Calculated properties

r2SCAN meta-GGA run on magnesium lead sulfide (MgPb2S3) (P-3m1, trigonal) finished: hole conductivity effective mass (directional harmonic mean) = 0.255 m_0